Simulation summary

| Crystal | Symmetry | Case | Method | Result |
|---|---|---|---|---|
| WTaS2Se2 | - | bromine-on-selenium substitution (Br(Se)) (next to 1 Ta and 2 W) in a sheet, site fraction 1/12 | HSE06 hybrid DFT | density of states within about 0.4 eV of the Fermi energy 0.275 states/eV per atom |
| InNiNb4C2 | P-6m2 | - | r2SCAN meta-GGA | density of states within about 0.4 eV of the Fermi energy 0.476 states/eV per atom |
| TiZrSe2S2 | P2/m | - | rev-vdW-DF2 | density of states within about 0.4 eV of the Fermi energy 0.242 states/eV per atom |
| Cr2Sr3O8 | R-3m | - | r2SCAN-L | density of states within about 0.4 eV of the Fermi energy 0.385 states/eV per atom; spin polarisation near the Fermi level 99.97 % |
| Al2NiO4 | I41/amd | palladium-on-aluminum substitution (Pd(Al)), site fraction 1/8 | vdW-DF-C09 | density of states within about 0.4 eV of the Fermi energy 0.429 states/eV per atom; spin polarisation near the Fermi level -94.27 %; net spin magnetisation per cell 7 Bohr magnetons; maximum local spin moment 1.546 Bohr magnetons |
| Pd3Pt2 | I4/mmm | neutral missing platinum atom (V(Pt)), calculated in a cell of 25 atoms | r2SCAN meta-GGA | density of states within about 0.4 eV of the Fermi energy 1.567 states/eV per atom |
| BaGe6 | P21/m | Cs substituting for Ba, 1 in 4 | DFT (PBEsol) | density of states within about 0.4 eV of the Fermi energy 0.317 states/eV per atom |
| Pd2ZrSi2 | I4/mmm | arsenic-on-silicon substitution (As(Si)), site fraction 1/10 | r2SCAN meta-GGA | density of states within about 0.4 eV of the Fermi energy 0.460 states/eV per atom |